{"formula": "PdNi4", "case": "(100) film, about 7 Å thick ({211} on the underlying cubic axes)", "xc": "DFT-PBEsol", "workfunction [eV]": 4.94}
{"formula": "MgZr₂Au₃", "case": "(101) slab, ~12 Å slab cut parallel to {301} of the tetragonal parent structure, with Ag occupying the outermost Au sites", "xc": "HISS", "workfunction [eV]": 3.73}
{"formula": "BaMg₃", "sg": "Fm3̄m, #225", "case": "(110) surface plane, slab thickness = 22.0 Å", "xc": "DFT-HSE06", "workfunction [eV]": 2.55}
{"formula": "HfNbSn", "sg": "I4/mmm", "case": "(001) surface, 15.2 Å film", "xc": "DFT-PBEsol", "workfunction [eV]": 3.81}
{"formula": "Sc₄In₂O", "sg": "I4/mmm, #139", "case": "(001) surface plane, slab thickness = 22.6 Å", "xc": "DFT-PBEsol", "workfunction [eV]": 3.61}
{"formula": "Mg2RhAu", "sg": "P4/mmm", "case": "(110) surface, 9.1 Å film", "xc": "r2SCAN+D3(BJ)-ATM", "workfunction [eV]": 4.35}
{"formula": "Ag₃Te", "sg": "I4/mmm, #139", "case": "(100) surface plane, slab thickness = 4.3 Å", "xc": "DFT-PBEsol", "workfunction [eV]": 4.15}
{"formula": "CaMgY₂", "sg": "P4/mmm, #123", "case": "(110) surface plane, slab thickness = 10.6 Å", "xc": "HSE12s", "workfunction [eV]": 3.09}